Calculated properties

PBEsol (partly with r²SCAN force constants) + T-matrix and Boltzmann transport run on zinc-blende SiC, Rh_Si, charge state +1, free-carrier scattering neglected, defect concentration 1 × 10²⁰ cm⁻³ (remark: the same calculation in r2SCAN missed its lab check on dopants that give free carriers; may not be converged in the phonon mesh; from a small supercell, whose images affect the defect strongly) finished: κ_lat at room temperature with the defects modeled as pure mass disorder = 206 W/(m·K)